Crystal  Space group  System  Method  Remark  Result
Nb₃CaO₆  Immm, orthorhombic  -  LDA  -  density of states within about 0.4 eV of the Fermi level 0.412 states/eV per atom
Sc3As2Te  P63/mmc  Cl substituting for Te, 1 in 8  N12  -  density of states within about 0.4 eV of the Fermi level 0.331 states/eV per atom
CdGaSbTe  R3m  Sn substituting for Ga, 1 in 7  HSE  doubtful: it includes the strain energy of another functional's geometry  substitution energy 1.17 eV
Sn₂V  P6₄22, hexagonal  -  PET-OMat-S (machine-learned potential)  -  formation energy 0.17 eV per atom
La6Pd13Zn4  Im-3m  Co substituting for Pd (6-fold site), 1 in 26  r²SCAN  -  density of states within about 0.4 eV of the Fermi level 0.387 states/eV per atom
MgSc2Fe  P4/mmm  -  HSE  doubtful  mean Fermi velocity 3.847 10⁵ m/s
YSr₂SbO₆  P2₁/c, monoclinic  (010) surface plane, 5.9 Å film  r²SCAN+SOC  -  electron affinity 2.18 eV
Al₃Ga₂P₃Sb₂  Cm, monoclinic  magnesium on the gallium site (Mg_Ga) (site 1 of 2), 1 in 6  SevenNet-0+D3(BJ) (machine-learned potential)  -  substitution energy -0.31 eV
Ga₃Co₇  C2/m, monoclinic  -  r²SCAN  -  shortest distance between two atoms 2.420 Å
VNb₂HfN₄  P3m1, trigonal  neutral antisite hafnium on the niobium sublattice (Hf_Nb) (site 1 of 2), 32-atom cell, from the pure elements  r²SCAN  doubtful  formation energy -0.87 eV
Sc6Ir5Pt  Cmmm  (010) surface, 13.3 Å film  GGA-PBEsol  -  surface energy 2.10 J/m²
fluorite-type Sn₂Pt  -  lutetium on the tin site (Lu_Sn), 1 in 16  HSE  -  density of states within about 0.4 eV of the Fermi level 0.281 states/eV per atom
Cs3TaO4  I-42m  -  MACE-MPA-0 (machine-learned potential)  -  formation energy -2.34 eV per atom
In₂PdHf₆  P-62m, hexagonal  tin on the indium site (Sn_In), 1 in 6  PET-OMat-S (machine-learned potential)  -  substitution energy -0.69 eV
YLiCs₂I₆  Fm-3m, cubic  -  DSH  -  calculated widest gap near the Fermi level 5.278 eV; calculated gap between filled and empty levels 5.278 eV
Na₂FrAsS₄  I-42m, tetragonal  (100) surface plane, 3.6 Å film  r²SCAN  -  electron affinity 3.03 eV